[DFT-PBE] trigonal CdSiCS in P3m1, under uniaxial strain of -1.5% in the [0001] direction, other dimensions fixed (remark: without LO-TO splitting): highest optical phonon frequency at Γ = 620 cm^-1
[DFT-PBEsol] cubic Cs3AlF6 in Fm-3m, +0.5% uniaxial strain along [110] (remark: without LO-TO splitting): highest optical phonon frequency at Γ = 548 cm^-1